| formula | symmetry | system | theory | remark | axial hyperfine parameter b of ⁹¹Zr (defined by A∥ = a + 2b) [MHz] |
|---|---|---|---|---|---|
| monoclinic ZrO2 | P21/c | N on O's site, charge 0, spin 1/2, on the O site with 3 Zr at a mean 2.09 Å, about C1 symmetry, nucleus: Zr with 6 O at 2.07 to 2.28 Å and 1 N at 2.12 Å, 2.12 Å from the atom with the most spin | DFT-HSE06 | this charge is never the stable one; the isotropic part lacks core polarization | -1.83 |
| ZrHfO4 | Pc | oxygen divacancy (V(O)–V(O)), polar orthorhombic phase, Hf and Zr in alternate (001) planes, charge +1, spin 1/2, on the O site with 1 Hf and 2 Zr at a mean 2.11 Å and the O site with 2 Hf and 2 Zr at a mean 2.19 Å, about C1 symmetry, nucleus: Zr with 5 O at 2.03 to 2.29 Å, 3.93 Å from the atom with the most spin | PBEsol on HSE06 geometries | the isotropic part lacks core polarization | -9.72 |